{"compound": "SrNaIn2", "space_group": "Fm-3m", "method": "GGA-PBE", "density of states N(E) averaged over approximately E_F ± 0.4 eV [states/eV per atom]": 0.530}